Calculated properties

crystal  space group  theory  result  observed
K3 Rb1 S6  Cm  DFT-LDA  TDDFT absorption depth at 30.4 nm 73.3 nm; TDDFT absorption depth at 58.4 nm 12.8 nm; TDDFT reflectance at 30.4 nm 0.50 %; TDDFT reflectance at 58.4 nm 4.6 %; ratio of the absorption depth at 30.4 nm to that at 58.4 nm 5.7  -
F3 H2 N1 Zn2  C2  r²SCAN  electronic dielectric permittivity εel (r2SCAN meta-GGA) 2.70  -
Ac1 Na1 S2  P63/mmc  r²SCAN  net magnetic moment μ 0.0 Bohr magnetons per atom  -
Na2SrS2  P-3m1  r²SCAN+rVV10  V/N 24 Å3/atom  -
potassium nitrite  Cm  r²SCAN+rVV10  ΔHf -1.0 eV per atom  formation enthalpy -370.2 kJ/mol (monoclinic, 298 K)
Ir2 Se4 Zn1  Fd-3m  r²SCAN+rVV10  net magnetic moment μ 0.0 Bohr magnetons per atom  -
O6 Sb1 Sr2 Y1  R-3  G0W0@r²SCAN (with r²SCAN's spin-orbit coupling added)  computed min. direct gap (G0W0, incl. SOC) 6.62 eV; computed G0W0+SOC direct–fundamental gap difference 0.15 eV  -
distrontium germanide  Fm-3m  HSE  computed minimum direct band gap 0.76 eV  -